Computed values

Calculations on LaRhO3 [Pnma] with DFT (r2SCAN) yield a crystal density of 7.68 g cm⁻³, a decomposition energy (negative if stable) of -70 meV/atom and a cohesion energy of 5.96 eV/atom. Experiment gives it a density of 7.866 g/cm³ (perovskite, from unit-cell volume).
Calculations on FeHf₂ZrN₅ [#12] with DFT (r2SCAN) yield a magnetic moment per atom of 0.00 Bohr magnetons per atom.
With r²SCAN+rVV10, we obtain for a (0 1 1)-oriented Cr₂Se₂S surface [#60] an E_surf of 1.05 J/m2.
Calculations on Sr₂RuO₅ [#62] with DFT (r2SCAN) yield an energy of the lowest non-altermagnetic order relative to the lowest altermagnetic order of -12.3 meV per magnetic atom.